[r²SCAN] ordered Mg0.25Zn0.75 (#166): interband imaginary permittivity ε″ at 3 eV = 12, interband imaginary permittivity ε″ at 5 eV = 2.1